Computed values

- elementary step cyclo[C(CH2CH3)CH2CH2CHCHCH]* → cyclo[C(CH2CH3)CH2CHCHCHCH]* + H* on the Ru(10-15) surface: optB88-vdW//rev-vdW-DF2 (remark: the same calculation in rev-vdW-DF2 missed its lab check) activation barrier from the adsorbed reactant 0.32 eV, energy of the transition state relative to the gas-phase reactant -2.77 eV
- cleavage of cyclo[CH(SiI)CHCHCHCH]* to C5H5* and SiI* over Si-terminated RhSi(011) (MnP-type cell with b < a < c): r²SCAN+rVV10//rev-vdW-DF2 (remark: the same calculation in rev-vdW-DF2 missed its lab check; further bonds break past the saddle) activation barrier from the adsorbed reactant 0.76 eV
- the reaction CH3F* → CH3* + F* on N/Ti-terminated TiN(100): r²SCAN+rVV10//rev-vdW-DF2 (remark: the same calculation in rev-vdW-DF2 missed its lab check) activation barrier from the adsorbed reactant 0.62 eV, energy of the transition state relative to the gas-phase reactant 0.13 eV
- the reaction CH2C(C)CH2* → CH2C(C)CH* + H* on Al-terminated RuAl(100) precovered with 1.9 tmm per nm², 1.07 nm² cell, tmm: trimethylenemethane: r²SCAN+rVV10//rev-vdW-DF2 (remark: the same calculation in rev-vdW-DF2 missed its lab check on clean surfaces' barriers) activation barrier from the adsorbed reactant 1.89 eV, reverse activation barrier from the separately adsorbed products 0.30 eV, energy of the transition state less that on the clean surface, both relative to the gas 0.00 eV